DFT results

Calculations on the reaction Ru(EtCp)2 → C14H17Ru* + H* (by C-H scission; Ru(EtCp)2 = bis(ethylcyclopentadienyl)ruthenium) at a full inhibitor layer of hexafluoroacetylacetone (enol) (bound by Hhfac → C5HO2F6* + ½ H2; 2.5 per nm²) on Ru (0001), bare (1.57 nm² periodic slab model) with rev-vdW-DF2//r2SCAN+rVV10 (remark: not checked against measurements; the inhibitors move aside, over an unknown barrier) yield an E<sub>TS</sub> relative to the separated reactants of 0.48 eV, an E<sub>TS</sub> − E<sub>IS</sub>, with the adsorbed state as initial state (IS) of 1.09 eV, an E<sub>TS</sub>(inhibited) − E<sub>TS</sub>(uninhibited), each at its best site of 2.31 eV and a reaction energy to the adsorbed products, relative to the separated reactants of -0.27 eV.
Calculations on the reaction HfCl4 → HfCl4* (between the inhibitors) at a full inhibitor layer of diethyl disulfide (bound by Et2S2 → 2 C2H5S*; 2.7 per nm²), less one molecule per cell, on W (110), bare (1.48 nm² periodic slab model) with rev-vdW-DF2//r2SCAN+rVV10 (remark: not checked against measurements; the inhibitors move aside, over an unknown barrier; the top may be a constrained point on the way into the layer) yield an E<sub>TS</sub> relative to the separated reactants of -0.48 eV.